At the HSE06 level, interstitial Pt in beta-Si3N4 (P63/m) (charge +1, spin 1/2, about Ci symmetry, nucleus: N with 3 Si at 1.74 to 1.75 Å, 2.67 Å from the atom with the most spin, mean of 2 alike) shows an isotropic hyperfine parameter A_iso of ¹⁴N of -1.53 MHz, a nitrogen-14 anisotropic hyperfine parameter (A∥ − a)/2 of -0.18 MHz, a CQ(¹⁴N) of -2.12 MHz, a nuclear quadrupole coupling asymmetry η of 0.12, a ∫(ρ↑ − ρ↓) dV over the atom's Voronoi cell of -0.009 electrons and a local s-channel spin population (PAW-sphere projection) of -0.001 electrons.